First-principles data

[DFT-LDA] Sn2STe (R-3m), Cu substituting for Sn, 1 in 14: substitutional energy = 1.0 eV
[DFT (PBEsol)] defect chalcopyrite HgGa2Te4 (I-4), Zn substituting for Ga (site 1 of 2), 1 in 10: substitutional energy = 0.5 eV
[DFT (PBEsol)] C15 ZrMo2 (Fd-3m, #227), scandium substitutional on zirconium, 1 in every 8 substituted: substitutional energy = 0.4 eV
[rev-vdW-DF2] WMoSeTe3 (P3m1, #156), chlorine substitutional on selenium, 1 in every 4 substituted: substitutional energy = 0.6 eV
[DFT (PBEsol)] ordered AlSb0.5As0.5 (P-4m2, #115), selenium substitutional on arsenic, 1 in every 8 substituted (remark: doubtful): substitutional energy = 0.3 eV
[DFT-LDA] K2PtF6 (P-3m1), Cs substituting for K, 1 in 12 (remark: doubtful: it includes the strain energy of another functional's geometry): substitutional energy = 0.1 eV
[AM05] Sn2Si5Ge7 (Cm, #8), gallium substitutional on silicon (site 3 of 5), 1 in every 15 substituted (remark: doubtful: it includes the strain energy of another functional's geometry): substitutional energy = -0.3 eV
[DFT-LDA] cubic SrF2, calcium substitutional on strontium, 1 in every 8 substituted (remark: doubtful: it includes the strain energy of another functional's geometry): substitutional energy = 0.1 eV
[MACE-MPA-0 (machine-learned potential)] YSc2AlN4 (Cm), C substituting for N (next to 1 Al, 4 Sc and 1 Y), 1 in 16: substitutional energy = 3.3 eV
[DFT (PBE)] Ge3Si3N8 (Pm), Bi substituting for Ge (site 3 of 3), 1 in 6 (remark: doubtful): substitutional energy = 5.2 eV
[DFT-LDA] Pd3P2S8 (P-3m1), Sn substituting for P, 1 in 4 (remark: doubtful: it includes the strain energy of another functional's geometry): substitutional energy = 1.0 eV
[RPBE] trigonal Te (P3121, #152), substitutional bismuth, 1 in every 27 substituted (remark: doubtful: it includes the strain energy of another functional's geometry): substitutional energy = -0.1 eV
[rSCAN] Si4GeC3 (P-43m, #215), tin substitutional on silicon, 1 in every 16 substituted (remark: doubtful: it includes the strain energy of another functional's geometry): substitutional energy = 1.6 eV
[PET-OMAD-S (machine-learned potential)] cubic V3Si, germanium substitutional on silicon, 1 in every 8 substituted: substitutional energy = 0.5 eV
[PW91] TiAl3 (C2/m, #12), manganese substitutional on titanium, 1 in every 6 substituted (remark: doubtful: it includes the strain energy of another functional's geometry): substitutional energy = 0.4 eV
[MACE-MPA-0 (machine-learned potential)] Hf4CN2 (I-4m2), Sn substituting for Hf (4-fold site), 1 in 20: substitutional energy = 3.8 eV